Simulation summary

## ScCuCo$_{2}$S$_{4}$ [P4/mmm, No. 123]
GGA-PBE results
ρ: 4.711 g/cm^3
average nearest-neighbor distance: 2.357 Å
cell parameter a: 4.315 Å
c lattice constant: 6.713 Å
average distance from the Co site to its 5 nearest neighbors: 2.245 Å

## SnGe [Imm2, No. 44]
PBE+rVV10L results
density of states N(E) averaged over approximately E$_{F}$ ± 0.2 eV: 0.062 states/eV per atom

## Zr$_{2}$TiSiO$_{8}$ [I-4m2, No. 119]
HSE results
theoretical energy gap: 5.23 eV

## Ba$_{2}$TiZrO$_{6}$ [P4/mmm, No. 123], in the unit cell of Ba$_{2}$HfZrO$_{6}$
GGA-PBE results
theoretical minimum direct band gap: 2.196 eV

## ilmenite NaBiO3 [R-3], at 6 GPa
GGA-PBEsol results
theoretical minimum direct band gap: 1.405 eV

## WC-type MoN [P-6m2, No. 187], ε$_{biax}$ = +1.5% in the (0001) plane
GGA-PBEsol results
strain perpendicular to the (0001) plane: -0.948 %

## AlB$_{2}$N$_{3}$ [R32, No. 155]
rVV10 results
cell parameter a: 4.717 Å
c lattice constant: 19.57 Å
ρ: 2.395 g/cm^3
average nearest-neighbor distance: 1.536 Å

## Sc$_{2}$GaAlO$_{6}$ [Cm, No. 8], uniaxial [010] strain of -2%
MACE-MPA-0 (machine-learned potential) results
E$_{strained}$ − E$_{unstrained}$: 3.858 meV atom⁻¹
uniaxial stress (tension positive): -5.510 GPa

## HfZrO$_{4}$ [Pmmn, No. 59], ε$_{biax}$ = -2% in the (001) plane
GGA-PBEsol results
d$_{max}$ from Hf to its first coordination shell: 2.042 Å
strain perpendicular to the (001) plane: 0.961 %

## HfHgGa [P-6m2, No. 187]
PET-OMAD-S (machine-learned potential) results
c$_{44}$: 62.73 GPa
highest zone-center phonon frequency of the computed cell: 199.2 cm⁻¹
ν (Hill average): 0.343
polycrystalline longitudinal elastic wave velocity v$_{l}$: 3.574 km/s
aggregate shear-wave velocity V$_{S}$: 1.749 km/s
θ$_{D}$ from the mean sound velocity: 220.9 K

## BiTeCl [P6$_{3}$mc, No. 186], uniaxial ε_[0001] = +1.5%, ε$_{⊥}$ = 0
r2SCAN+D3(BJ) results
lowest q = 0 optical phonon frequency ν$_{opt}$ (minus sign if imaginary): 17.26 cm⁻¹

## SnSi$_{3}$O$_{8}$ [Cmmm, No. 65]
GGA-PBE results
directionally averaged hole effective mass (harmonic mean): 1.406 m0